DFT results

Compound	Symmetry	Case	Method	²⁷Al quadrupolar coupling constant [MHz]	net spin within the atom's Voronoi cell [electrons]
θ-Al<sub>2</sub>O<sub>3</sub>	C2/m, no. 12	nearest-neighbor Hf<sub>Al</sub>–Mg<sub>Al</sub> pair, charge -1, spin 1/2, on the Al site with 6 O at a mean 1.93 Å and the Al site with 6 O at a mean 1.93 Å, about C1 symmetry, nucleus: Al with 6 O at 1.80 to 1.98 Å, 3.06 Å from the atom with the most spin	DD-PBE0 on HSE06 geometries	-4.80	0.010
AlN	-	nearest-neighbor Ca<sub>Al</sub>–Ge<sub>Al</sub> pair, charge +1, spin 1/2, about C1 symmetry, nucleus: Al with 4 N at 1.86 to 1.90 Å, 1.9 Å from the atom with the most spin, the higher in isotropic coupling's size of 2 such	PBEsol on HSE06 geometries	5.06	-0.002